DFT results

MgZnO2 (Pmc21) with Si on 6.25% of the Zn sites (1.3×10²¹ cm⁻³), ordered alloy, periodic array of neutral dopants, at the undoped r2SCAN lattice, no spin-orbit coupling by TASK on r²SCAN geometries (remark: not checked against measurements) -> theoretical energy gap of the pure host crystal 3.779 eV
Rh (rhodium) [Fm-3m], interstitial-interstitial H–N complex, supercell of 108 sites, pair distance 3.94 Å, 1 shared host neighbour, H with 6 and N with 6 neighbouring Rh by RPBE on rescaled r²SCAN geometries (remark: not checked against measurements) -> pair binding energy (positive when binding is favorable) -0.048 eV
hexagonal molybdenum ditelluride, point defect Ag<sub>Mo</sub> by r²SCAN+rVV10 with HSE06 band edges (remark: less sure for a partly filled d or f shell) -> charge-state transition level (1+/0) referenced to the VBM 0.45 eV, charge-state transition level (1+/0) under the CBM 0.74 eV, charge-state transition level (0/1-) referenced to the VBM 0.72 eV, charge-state transition level (0/1-) under the CBM 0.47 eV
zinc-blende GaP [F-43m], Mg on Ga's site next to O on P's site, in its lowest form at each charge by r²SCAN (remark: not checked against measurements) -> lowest eigenvalue of the elastic dipole tensor in charge state 0 (positive for lattice expansion) -7.6 eV, second-largest principal component of the elastic dipole tensor for charge state 0 (positive if the defect expands the lattice) -7.6 eV, largest eigenvalue of the defect force-dipole tensor at charge 0 (positive when the defect expands the lattice) -5.8 eV
the aqueous cleavage of the Ge-Ge bond of GeH(GeH3)2-GeH3 (a cluster model of germanium) by OH⁻ with N(CH3)4⁺, 3 further explicit waters, etchant at 1 mol/L, its parts already together, direct path with no adduct by ωB97M-V/SMD//B3LYP-D4 (remark: this method missed its lab check; the change with temperature is unreliable; ωB97M-V's barriers for Ge and SiGe are far above those from measured etch rates) -> largest free energy barrier at 80 °C measured from the reactants or any preceding minimum 114.2 kJ/mol, per-bond log10 TST rate (rate in s⁻¹) for 1 M preassociated etchant at T = 80 °C -4.0
interstitial Pd impurity in hydrogenated silicon nitride dielectric (amorphous SiN:H, [H] = 20 at.%), charge state +1, averaged over the lowest-energy site in each cell by r²SCAN (remark: this method missed its lab check; the glass is a bond-switching model) -> d<sub>min</sub>(Pd–X), X = any neighbouring atom 1.93 Å
short-circuited Pd(111)/Pca2_1-HfO<sub>2</sub>(001)/Pd(111) heterostructure, single-domain slab with 8 cation planes, fcc palladium strained to fit it, atomically abrupt interfaces, polarization measured from the cubic fluorite structure by LDA on r²SCAN+rVV10 geometries (remark: the same calculation in HSE06 missed its lab check; the electrode is strained by up to 5.3%; an electrode reconstructed) -> n-type Schottky barrier with polarisation pointing away from the interface 2.30 eV, conduction-band offset from the electrode Fermi level (P toward the interface) 3.00 eV, hole Schottky barrier height with polarization pointing away from the interface 2.03 eV, hole barrier height for polarization directed toward the interface 1.34 eV
Fd-3m germanium host with vanadium impurities at 3.12% occupancy of the Ge site (1.4×10²¹ cm⁻³), periodic dopants in the neutral charge state, undoped r2SCAN lattice vectors, spin-orbit effects omitted, bottom of the conduction band taken at L by r²SCAN (remark: the same calculation in HSE06 missed its lab check; the band edge that is followed isn't the host's outermost in this method) -> theoretical carrier-induced bandgap shift at matched hole density (undoped host, uniform neutralising background) 0.015 eV
Na<sub>2</sub>Si<sub>2</sub>O<sub>5</sub> with an amorphous structure, reaction Na-O + H2 → Na-H + H-O of one molecule with one Na-O bond, at one 2.34 Å bond picked for a low transition state and for a low product, with the attacked Na bonded to 4 O, and the leaving O to 1 Si and 3 Na at angles of 101°, 104° and 135° to the bond by PBE0-D3(BJ) on r²SCAN+rVV10 geometries (remark: barely checked against measurements; a learned potential made the glass; other bonds change too; probably about 0.2 eV too low, to judge by coupled cluster on molecules; the search is unsure in glasses with a metal; the attacked bond doesn't fully break) -> barrier height ΔE‡ relative to the infinitely separated molecule and glass 0.83 eV, reaction barrier measured from the molecule's most stable state beside the bond 1.00 eV
HfZrO4 [Pc], Al on Hf's site next to F on O's site, polar orthorhombic phase, Hf and Zr in alternate (001) planes, charge -1, spin 1/2, on the O site with 2 Hf and 1 Zr at a mean 2.11 Å, about C1 symmetry, nucleus: Zr with 7 O at 2.07 to 2.26 Å, 3.52 Å from the atom with the most spin by HSE06 -> ∫(ρ↑ − ρ↓) dV over the atom's Voronoi cell 0.021 electrons, s-projected spin magnetization within the atom's PAW sphere 0.005 electrons, d-orbital spin population in the atom's PAW sphere 0.016 electrons
bare (111)-oriented Ni, band of the Mo-Cl stretch of Cl bonded to Mo (one mode per cell) at the reacting site after the step MoO2Cl2 → MoO2Cl* + Cl*, 0.8 nm² per periodic cell by rev-vdW-DF2 (remark: the product may have lower forms) -> mean length of the bonds involved in the stretch 2.274 Å
Ge(111), with one F on each top Ge atom, etch step (*Ge)GeF3 + HCl(g) → *GeH + GeClF3(g) (HCl breaking the last Ge-Ge back bond; once the site has reacted with 2 F2), 1.25 nm² cell by RPBE//r²SCAN+rVV10 (remark: not checked against measurements; an adsorbed atom starts beneath the surface; other bonds change too) -> reaction energy ΔE = E(separated products) − E(separated reactants) 0.04 eV, reaction energy from the separated reactants to the adsorbed products, before desorption 0.28 eV
alpha-quartz SiO2 [P3221], P on Si's site next to Sn on Si's site, charge 0, spin 1/2, about C1 symmetry, nucleus: Sn with 4 O at 1.96 to 2.17 Å, part of the defect and with the most spin by PBEsol on HSE06 geometries -> ∫(ρ↑ − ρ↓) dV over the atom's Voronoi cell 0.438 electrons
intact Ge-O bond near the Al<sub>2</sub>O<sub>3</sub>/Ge interface on the (001) face, 0.1 Å into the amorphous Al2O3 from interface 1, the upper (001) face of Ge against Al2O3, total charge 0, reaction: Ge-O + H2 → Ge-H + H-O by HSE06 (remark: one path at one site in one model; not checked against measurements) -> activation energy of the forward reaction 0.66 eV, reverse barrier 0.64 eV, reaction energy 0.02 eV
Zn diffusion along the Σ13 (31-40)[0001] symmetric tilt grain boundary in hcp Ru by PBEsol (remark: the same calculation in r2SCAN missed its lab check) -> activation energy for diffusion along [0001] (including any defect formation energy) 3.06 eV, activation energy for diffusion along [5-720] (including any defect formation energy) 3.00 eV, minimum activation energy over directions, referenced to bulk diffusion -1.98 eV, segregation-corrected activation energy difference, Q<sub>gb</sub> + E<sub>seg</sub> − Q<sub>bulk</sub> (easiest direction) -2.81 eV
Ti3SiC2 [P63/mmc], Nb on Ti's site, the lowest of the inequivalent sites by optB86b-vdW on r²SCAN geometries (remark: not checked against measurements) -> dissolution energy of Nb with elemental bulk Nb and Ti as reference states 0.38 eV
alpha-Al2O3 [R-3c], Tc on Al's site, charge 0, spin 1, about C1 symmetry, nucleus: Tc with 6 O at 2.00 to 2.06 Å, part of the defect and with the most spin by HSE06 -> ∫(ρ↑ − ρ↓) dV over the atom's Voronoi cell 1.640 electrons, s-projected spin magnetization within the atom's PAW sphere 0.007 electrons, local p-channel spin population (PAW-sphere projection) 0.007 electrons, d-orbital spin population in the atom's PAW sphere 1.538 electrons, f component of the site's PAW-sphere spin magnetisation 0.002 electrons
amorphous indium gallium zinc oxide with an atomic ratio of In:Ga:Zn = 1:2:1, O atom (bonded to 1 In and 2 Ga; 2.84 Å from the defect) at an O vacancy holding two H (charge 0; as two H on metals; the missing O was bonded to 1 In, 1 Ga and 1 Zn; nearest metals Zn at 1.8 Å, Ga at 2.1 Å, In at 2.6 Å, Ga at 3.1 Å and Ga at 3.2 Å) by r²SCAN (remark: such values missed their lab check; a learned potential made the glass) -> C_Q(¹⁷O) 5.57 MHz, quadrupole asymmetry parameter η 0.35
WO<sub>3</sub> with an amorphous structure, reaction W-O + NH3 → W-NH2 + H-O of one molecule with one W-O bond, 1.7 Å W–O, a typical choice, attacked W with 5 O around it, leaving O with 1 W around it by rev-vdW-DF2 on r²SCAN+rVV10 geometries (remark: the same calculation in r2SCAN+rVV10 missed its lab check on reaction energies; a learned potential made the glass; its cells are open ones, with large voids; the search is unsure in glasses with a metal; the attacked bond doesn't fully break) -> ΔE<sub>r</sub> with respect to the isolated gas molecule and the empty glass host (exothermic if < 0) -0.35 eV
Al3 N4 Y1 [Cm], point defect Be<sub>Y</sub>, ordered alloy, at the chemical-potential limit that minimizes the defect formation energy, μ_Be = -1.33 eV and μ_Y = -2.89 eV referenced to the elements by r²SCAN with HSE06 band edges (remark: the host itself is unstable; the chemical potentials are unsure; not checked against measurements) -> formation energy (charge +1, Fermi level at VBM) -1.86 eV, formation energy (charge 0, Fermi level at VBM) -0.37 eV, formation energy (charge -1, Fermi level at VBM) 1.21 eV, E<sub>form</sub> (E<sub>F</sub> at midgap) -0.65 eV
HfSiO<sub>4</sub> (hafnium silicate) [I4<sub>1</sub>/amd], point defect Ge<sub>Hf</sub>, net magnetization 0 μB (q = 0), 1 μB (q = -1) by r²SCAN (remark: one charge is never the lowest (negative U); this method missed its lab check) -> charge-state transition level (0/1-) referenced to the VBM 3.21 eV, charge-state transition level (0/1-) under the CBM 2.78 eV
fragmentation Ta(CH<sub>3</sub>O)<sub>4</sub>(a) → Ta(CH<sub>3</sub>O)<sub>3</sub>(a) + CH<sub>3</sub>O(a) on (10-11)-oriented ε-TaN with nitrogen termination by RPBE//rev-vdW-DF2 (remark: this method puts whole depositions too far uphill) -> surface reaction energy ΔE, each adsorbate in its own cell -0.29 eV
zinc-blende ZnS(110) with 1 ML of H<sub>2</sub>S (one per surface Zn), one-third dissociated into SH and H, band of the S-H stretch of weakly hydrogen-bonded SH bonded to Zn (one mode per cell), 1.2 nm² per periodic cell by r²SCAN+rVV10 -> ω<sub>harm</sub> 2567 cm⁻¹, ν̃_harm with H replaced by ²H 1843 cm⁻¹
Si(OEt)4 adsorbed on bare Pd(111), intact molecule, surface coverage 0.95 nm^-2 by rev-vdW-DF2 (remark: the same calculation in r2SCAN+rVV10 missed its lab check) -> energy of adsorption, negative when adsorption is favorable -1.30 eV
amorphous indium gallium zinc oxide with an atomic ratio of In:Ga:Zn = 3:2:1, O atom (bonded to 3 In and 1 Zn; to 3 In without the defect; 3.82 Å from the defect) at interstitial H (charge +1; as a hydroxyl; nearest metals Zn at 2.4 Å, In at 2.6 Å, Zn at 2.8 Å, Ga at 3.2 Å and Ga at 3.4 Å) by r²SCAN (remark: not checked against measurements; a learned potential made the glass; without the cell's charged background, about 0.2 eV higher per unit of positive charge; with the core hole its sign may differ) -> O 1s binding energy shift in the initial-state approximation, relative to the O mean in the pristine film 0.22 eV, ΔE<sub>B</sub>(O 1s, initial state) with respect to the same site in the defect-free cell 0.94 eV
amorphous In-Ga-Zn oxide (In:Ga:Zn = 5:1:6), O atom (bonded to 2 In and 2 Zn; 3.22 Å from the defect) at an O vacancy with one H 2.1 Å away (charge -1; as H on metal; the missing O was bonded to 2 In and 2 Zn; the metals nearest to the vacant site are In at 1.4 Å, Zn at 2.2 Å, Zn at 2.6 Å, Zn at 2.7 Å and In at 2.7 Å) by LAK on r²SCAN geometries (remark: such values missed their lab check; a learned potential made the glass; the structure isn't a minimum in HSE06; it may ionize in a larger cell; metals trap two of the electrons, and in HSE06 such forms are almost never as stable as charge +1) -> C_Q(¹⁷O) 2.46 MHz
CH<sub>3</sub>C(CH<sub>2</sub>)OH/RuAl(110) with mixed Al/Ru termination by detailed balance with unit sticking on optB88-vdW//rev-vdW-DF2 (remark: the same calculation in rev-vdW-DF2 missed its lab check on binding energies) -> desorption rate constant at 200 °C, log10(k/s⁻¹) 4.3, desorption rate constant at 300 °C, log10(k/s⁻¹) 6.7, desorption rate constant at 400 °C, log10(k/s⁻¹) 8.3
free-standing (100) slab of nonpolar orthorhombic (Pbcn) ZrO<sub>2</sub> with 6 cation layers, 5.0 × 5.6 × 5.2 Å cell setting, bare surfaces, lateral lattice parameters relaxed, areas from the unrelaxed slab by PBEsol on r²SCAN+rVV10 geometries (remark: not checked against measurements; the Pbcn crystal isn't quite a minimum; the film left that phase as it relaxed, and what it became depends on the search) -> surface excess energy per unit area relative to the parent crystal, averaged over both sides 0.990 J m-2, ΔE vs. bulk monoclinic (P21/c) 459.1 meV per cation, magnitude of the vacuum-level step across the film 0.00 eV
polar orthorhombic (Pca21) Hf0.5Zr0.5O2 with uncompensated vacancies on 1.56% of the O sites, (111) film at -2% biaxial strain, one quasi-random Hf16Zr16O63 cell, lowest unconstrained path found for polarization reversal in 32 formula units by LDA (remark: not checked against measurements; a path that begins at a vacancy wasn't tried) -> polarization switching barrier 26.9 meV per formula unit
Ti<sub>5</sub>Si<sub>3</sub> (pentatitanium trisilicide) [P6<sub>3</sub>/mcm], vacancy-mediated migration of Mg, substitutional on the Ti site, paired with V_Ti by optB86b-vdW on r²SCAN geometries (remark: not checked against measurements; a structure wasn't relaxed in its final electronic state; activation energies built on it missed their lab check) -> E<sub>m</sub> along [001] 2.79 eV, upper-bound activation energy for migration in three dimensions 3.24 eV, highest saddle-point energy for solute jumps, relative to the most stable solute–vacancy pair 1.48 eV
β-silicon nitride, point defect P<sub>N</sub>, 6h N site, charge -2, P relaxed off-centre, no free-carrier scattering, 1×10²⁰ cm⁻³, direction-averaged by HSE06 (partly with r²SCAN force constants) + T-matrix and Boltzmann transport (remark: the same calculation in r2SCAN missed its lab check on dopants that give free carriers; the defect's scattering is probably a little low; this method makes the pure crystal's conductivity far too high) -> k<sub>L</sub> (T = 300 K, boundary scattering length 20 nm) 15.6 W m⁻¹ K⁻¹, k<sub>L</sub> (T = 300 K, boundary scattering length 100 nm) 27.9 W m⁻¹ K⁻¹, k<sub>L</sub> (T = 300 K, boundary scattering length 1000 nm) 48.8 W m⁻¹ K⁻¹
monoclinic hafnium oxide [P2<sub>1</sub>/c], Y<sub>Hf</sub>–Nb<sub>Hf</sub> complex, charge +1, spin 1/2, about C1 symmetry, nucleus: Nb with 7 O at 1.88 to 2.24 Å, part of the defect, 3.71 Å from the atom with the most spin by PBEsol on HSE06 geometries (remark: not checked against measurements; the sign means little, as η is near 1) -> eQV_zz/h of the ⁹³Nb nucleus -66.0 MHz